DFT results

Within GGA-PBEsol, cubic RhYTe (F-43m, cubic) is found to have a theoretical E<sub>g</sub> of 0.33 eV.
trigonal ReNbSSe<sub>3</sub> (P3m1, trigonal) was studied in r2SCAN+D3(BJ), where its formation energy from the elements equals -0.68 eV atom⁻¹.